First-principles data

Task: estimate the r²SCAN result for hexagonal LaPd3Au2 (space group P6/mmm).
Answer: states at the Fermi level 0.38 per eV per atom

Q: What does r²SCAN give for monoclinic BiSc6Se3 (space group P2_1/m)?
A: The states at the Fermi level is 0.64 per eV per atom.

Q: What does r²SCAN give for tetragonal Cu2AsSe4 (space group P-42m)?
A: The states at the Fermi level is 0.76 per eV per atom.

Task: estimate the r²SCAN result for tetragonal Ti2TaZn (space group P4/mmm).
Answer: states at the Fermi level 1.06 per eV per atom